formula; symmetry; case; method; average volume per atom [A^3/atom]
BaAu2SiS3Se; P1; P1 ordering, 40% unlike pairs; PET-OMat-S (machine-learned potential); 26.3
ordered InSb0.5As0.5; P-6m2; -; BEEF-vdW; 27.5
Sn3Si3C4Ge2; Cm; biaxially strained by +1.6% in the (001) plane; DFT (r2SCAN); 16.9
Nb3Ni2; P63/mmc; -; hybrid DFT (HSE06); 16.2